When Sn4MgPb11Te16 (Cm, no. 8) is calculated with HSEsol, the mass per unit volume is 7.72 g cm⁻³ and the energy relative to the most stable decomposition products is 12 meV atom⁻¹.